* HfO2 [P42/nmc]: PBEsol computed minimum direct energy gap 4.675 eV; vs expt.: HfO2 (phase not stated): smallest direct gap 5.9 eV
* HgS2TeZn2 [Imm2]: vdW-DF computed minimum direct energy gap 0.466 eV
* ordered Cd0.5Hg0.5S [P2_1/m]: GLLB-SC computed minimum direct energy gap 1.437 eV
* C8H24In2N2 [P2_1/c]: rVV10 computed minimum direct energy gap 4.072 eV